First-principles data

- NbO (niobium(II) oxide), (110) slab, about 8 Å thick: optB88-vdW electronic density of states near the Fermi level (within about 0.2 eV) 0.707 states/eV per atom
- C49 TiSi2 in Cmcm, (001) surface, 7.1 Å film: revPBE electronic density of states near the Fermi level (within about 0.2 eV) 0.442 states/eV per atom
- B2 cobalt monoaluminide (110) surface in Pm-3m, #221, 10.0 Å film: PBE electronic density of states near the Fermi level (within about 0.2 eV) 0.592 states/eV per atom
- Hf<sub>5</sub>ZrN<sub>6</sub> (100) surface in C2/m, #12, 14.5 Å film: PBE electronic density of states near the Fermi level (within about 0.2 eV) 0.383 states/eV per atom
- Tl (elemental thallium) in P6<sub>3</sub>/mmc, #194, (0001) surface, 8.3 Å film: PBE electronic density of states near the Fermi level (within about 0.2 eV) 0.823 states/eV per atom
- Mg3La in Fm-3m, (110) surface, 10.5 Å film: PBE+D3 electronic density of states near the Fermi level (within about 0.2 eV) 0.715 states/eV per atom
- fcc Ca in Fm-3m, (110) surface, 9.8 Å film: PBE+D3(BJ) electronic density of states near the Fermi level (within about 0.2 eV) 1.369 states/eV per atom
- RuO2 in P42/mnm, (001) surface, 4.7 Å film: PBEsol electronic density of states near the Fermi level (within about 0.2 eV) 0.746 states/eV per atom
- PtPd<sub>3</sub>Ni<sub>2</sub>Si<sub>3</sub> (010) surface in Amm2, #38, 10.6 Å film: PBEsol electronic density of states near the Fermi level (within about 0.2 eV) 0.319 states/eV per atom
- NbZrS<sub>2</sub>Te<sub>2</sub> in P2/m, #10, free-standing 2D crystal, 1 layer: r2SCAN+D3(BJ) (remark: doubtful: the k-mesh, or the interpolation on it, may be too coarse) electronic density of states near the Fermi level (within about 0.2 eV) 0.595 states/eV per atom
- MnFePdNi (110) surface in P4mm, #99, 7.6 Å film: r2SCAN electronic density of states near the Fermi level (within about 0.2 eV) 0.546 states/eV per atom, DOS spin polarization near E<sub>F</sub> -44.85 %, largest on-site spin moment 4.183 μ_B
- YFe2Si2 in I4/mmm, (100) surface, 5.9 Å film: PBE (remark: doubtful) electronic density of states near the Fermi level (within about 0.2 eV) 1.206 states/eV per atom
- La<sub>3</sub>Ni<sub>2</sub>B<sub>2</sub>N<sub>3</sub> (100) surface in I4/mmm, #139, 3.7 Å film: PBE (remark: doubtful) electronic density of states near the Fermi level (within about 0.2 eV) 0.393 states/eV per atom
- ZrPtSi2 in Pmn21, (100) surface, 12.3 Å film: PBE electronic density of states near the Fermi level (within about 0.2 eV) 0.342 states/eV per atom
- L12 MnPt3 in Pm-3m, (111) surface, 4.5 Å film: r2SCAN+rVV10 electronic density of states near the Fermi level (within about 0.2 eV) 0.778 states/eV per atom, DOS spin polarization near E<sub>F</sub> -7.97 %, largest on-site spin moment 4.210 μ_B
- Pt<sub>5</sub>PdSi<sub>3</sub> (100) surface in C2, #5, 18.4 Å film: PBE (remark: doubtful) electronic density of states near the Fermi level (within about 0.2 eV) 0.371 states/eV per atom
- NbN, (10-10) film, about 10 Å thick, with Mo for the outermost Nb: r2SCAN electronic density of states near the Fermi level (within about 0.2 eV) 0.245 states/eV per atom, DOS spin polarization near E<sub>F</sub> 18.51 %, largest on-site spin moment 1.176 μ_B
- W2CoB2 in Immm, (100) surface, 7.9 Å film: PBE electronic density of states near the Fermi level (within about 0.2 eV) 0.627 states/eV per atom
- CoNiCu in Imm2, #44: optB88-vdW electronic density of states near the Fermi level (within about 0.2 eV) 1.192 states/eV per atom, average Fermi velocity 2.305 10⁵ m/s, DOS spin polarization near E<sub>F</sub> -74.03 %, largest on-site spin moment 1.560 μ_B
- face-centered cubic metallic silver (001) surface, 10.1 Å film: PBEsol electronic density of states near the Fermi level (within about 0.2 eV) 0.259 states/eV per atom
- bcc radium (110) surface, 7.2 Å film: PBEsol electronic density of states near the Fermi level (within about 0.2 eV) 1.243 states/eV per atom
- Ge<sub>2</sub>SiC in R3m, #160: LDA electronic density of states near the Fermi level (within about 0.2 eV) 0.141 states/eV per atom, average Fermi velocity 4.048 10⁵ m/s
- V (vanadium metal) in Im-3m, #229: PBE electronic density of states near the Fermi level (within about 0.2 eV) 1.789 states/eV per atom, average Fermi velocity 3.912 10⁵ m/s
- PtNiGe2 in Pmn21, (100) surface, 5.4 Å film: r2SCAN+rVV10 electronic density of states near the Fermi level (within about 0.2 eV) 0.522 states/eV per atom
- Nb2VCN2 in I4/mmm, (110) surface, 6.5 Å film: r2SCAN electronic density of states near the Fermi level (within about 0.2 eV) 0.628 states/eV per atom
- TiTaRu<sub>2</sub> (110) surface in Fm-3m, #225, 8.8 Å film: PBE (remark: doubtful) electronic density of states near the Fermi level (within about 0.2 eV) 0.693 states/eV per atom
- Sr2CuO2Br2 in I4/mmm, (100) surface, 10.0 Å film: PBE (remark: doubtful) electronic density of states near the Fermi level (within about 0.2 eV) 0.148 states/eV per atom
- WSTe in Pm, #6, free-standing 2D crystal, 1 layer: PBE+D3(BJ) (remark: doubtful) electronic density of states near the Fermi level (within about 0.2 eV) 0.196 states/eV per atom
- TaMo<sub>2</sub> (110) surface in Fmmm, #69, 6.6 Å film: AM05 electronic density of states near the Fermi level (within about 0.2 eV) 1.102 states/eV per atom
- eta2-AlCu (100) surface, 10.9 Å film: r2SCAN electronic density of states near the Fermi level (within about 0.2 eV) 0.270 states/eV per atom
- IrV, (110) slab, about 8 Å thick, with Al for the outermost Ir: PBEsol electronic density of states near the Fermi level (within about 0.2 eV) 1.030 states/eV per atom
- Ti<sub>2</sub>MnCo (110) surface in P4/mmm, #123, 8.4 Å film: r2SCAN (remark: doubtful) electronic density of states near the Fermi level (within about 0.2 eV) 0.645 states/eV per atom, DOS spin polarization near E<sub>F</sub> -18.39 %, largest on-site spin moment 3.181 μ_B